monoclinic hafnia, point defect Hf<sub>i</sub>, net spin 1 μB at charge +1 and 0 μB at charge 0, in a metastable form at charge +1 by r2SCAN (remark: this method missed its lab check) -> (+/0) donor level above the valence band 3.82 eV, (+/0) donor level below the conduction band 0.76 eV
ZrO2 (P42/nmc), interstitial Mn by HSE06 (remark: a lower state may be missing; less sure for a partly filled d or f shell; a charge may not be stable; an unsure finite-size correction; the carriers may be the host's own; the host's gap may be too narrow; this method missed its lab check) -> (7+/6+) transition level above the valence band 0.20 eV, (7+/6+) transition level below the conduction band 5.54 eV
α-aluminum oxide, point defect Pd<sub>Al</sub> by r2SCAN with HSE06 band edges (remark: less sure for a partly filled d or f shell; an unsure finite-size correction; the host's gap may be too narrow) -> (2-/3-) triple acceptor level above the valence band 6.75 eV, (2-/3-) triple acceptor level below the conduction band 1.36 eV
wurtzite GaN (P63mc), Ca on Ga's site next to a vacancy of N, net spin 0 μB at charge +2 and 1 μB at charge +1 by HSE06 -> (2+/+) double donor level above the valence band 0.90 eV, (2+/+) double donor level below the conduction band 2.32 eV